Simulation summary

We ran ωB97M-V//r2SCAN+rVV10 on the ligand transfer F* + GaCl3 → Cl* + GaFCl2, which hands Cl to a top Hf atom (originally bonded to 5 F and 3 O) on F-covered monoclinic HfO<sub>2</sub>(-111), 18.3 F atoms/nm² (1.31 nm² surface cell) (remark: r2SCAN+rVV10 missed its lab check on barriers; a higher saddle may lie on the way; other bonds change too; the starting site has a lower form; the surface is metastable, as it has a lower form) and found that its activation barrier (from the adsorbed state) is 0.73 eV, its transition-state energy (relative to the separated reactants) is -0.30 eV, its reverse barrier (from the adsorbed products) is 0.28 eV and its overall barrier (largest rise from any state to a later one, desorption included) is 1.78 eV.
When a single Ir adatom on 1.5% biaxially tensile-strained Ta(110) is calculated with transition-state theory on RPBE with r2SCAN+rVV10's prefactor (remark: not checked against measurements), the rate per path of hopping in the easiest direction (25 °C) is 0.12 s⁻¹, the rate per path of hopping in the easiest direction (100 °C) is 49 s⁻¹, the rate per path of hopping in the easiest direction (250 °C) is 46000 s⁻¹ and the rate per path of hopping in the easiest direction (400 °C) is 2e+06 s⁻¹.
When the gas-phase ion-pair formation e⁻ + MnMe(CO)4 → Mn(CO)4⁺ + CH3⁻ + e⁻ is calculated with B2GP-PLYP-D3(BJ)//ωB97X-D3(BJ) (remark: not checked against measurements; a ground state's spin is unsure), the thermochemical threshold energy at 0 K is 10.33 eV.
We ran B2GP-PLYP-D3(BJ)//ωB97X-D3(BJ) on dissociative electron capture by Ni(CO)<sub>3</sub>(PF<sub>3</sub>) in the gas phase giving Ni(CO)<sub>3</sub> + PF<sub>3</sub>⁻ (remark: not checked against measurements) and found that its thermochemical threshold energy at 0 K is 1.94 eV.
We ran transition-state theory on HSE06-D3(BJ)//r2SCAN+rVV10 on the reaction O-H* + MoOCl4 → O-MoOCl3* + HCl at a full inhibitor layer of ethanol (bound by EtOH + OH* → C2H5O* + H2O; 5.4 per nm²), less one molecule per cell, on amorphous Al2O3 with 7.2 OH per nm² (1.11 nm² cell, gas at 10 Pa) (remark: not checked against measurements; from a constrained structure, not a true saddle; one patch of a glass that a learned potential made; the slab has a lower form; with estimated vibrations) and found that its log10 of the rate constant of the reaction from the adsorbed state in s⁻¹ (400 °C) is -1.4.
We ran r2SCAN+rVV10 on the reaction HfCl4 → HfCl3* + Cl* at a full inhibitor layer of thiophene (bound by thiophene → C4H4S*; 2.5 per nm²) on bare Ru(0001) (1.57 nm² cell) (remark: an unconfirmed saddle) and found that its Bader charge of the reacting Hf atom at the transition state is 2.25 e and its Bader charge of the reacting Cl atom at the transition state is -0.58 e.
When wurtzite AlN with Y on 25% of the cation sites, with the dopants confined to every second basal plane (stress-free, Al36Y12N48 cell) is calculated with HSE06 (remark: not checked against measurements), the lattice constant a is 3.282 Å and the lattice constant c is 5.178 Å.
When the gas-phase reaction Zn(NEtMe)2 → Zn(NEtMe) + NEtMe is calculated with a collision-limit estimate on CCSD(T)//PBE0-D3(BJ) (remark: not checked against measurements), the log10 of an upper bound on the high-pressure rate constant in s⁻¹ (200 °C) is -14.8, the log10 of an upper bound on the high-pressure rate constant in s⁻¹ (300 °C) is -8.6 and the log10 of an upper bound on the high-pressure rate constant in s⁻¹ (400 °C) is -4.3.
When the gas-phase dissociative ionization e⁻ + AlHFCl → AlHF⁺ + Cl + 2 e⁻ is calculated with CCSD(T)//ωB97X-D3(BJ) (remark: not checked against measurements), the thermochemical threshold energy at 0 K is 12.81 eV.
When substitutional P on the Si site (P<sub>Si</sub>) in β-trisilicon tetranitride (defects of charge +1 at 1×10²⁰ cm⁻³, no scattering by free electrons or holes, mean over crystal directions) is calculated with r2SCAN + T-matrix and Boltzmann transport (remark: this method missed its lab check on dopants that give free carriers; the defect's scattering is probably a little low; this method makes the pure crystal's conductivity far too high), the lattice thermal conductivity at 200 K is 335 W/(m K), the lattice thermal conductivity at 400 K is 128 W/(m K) and the lattice thermal conductivity at 600 K is 77.2 W/(m K).
When the reaction BF* + H* → HF* + B* on Mo(110) is calculated with RPBE//rev-vdW-DF2 (remark: not checked against measurements), the reaction energy (each species adsorbed separately) is 2.01 eV.
When the etch step (*Ge)2(*SiH)GeH + HF(g) + HF(g) → (*Ge)2(*SiH)GeF + HF(g) + H2(g) (HF replacing H, with a second HF as the proton's relay) on Si0.5Ge0.5(100)-(2×1), with one H on each dimer atom (1.22 nm² cell) is calculated with r2SCAN+rVV10 (remark: this method missed its lab check on barriers; one random arrangement of the alloy), the activation barrier (from the adsorbed state) is 1.06 eV, the transition-state energy (relative to the separated reactants) is 0.45 eV and the reverse barrier (from an intermediate) is 1.43 eV.